First-principles data

Calculations on Cd5S4Se [I-4, no. 82] with DSH yield a calculated band gap of 2.4 eV.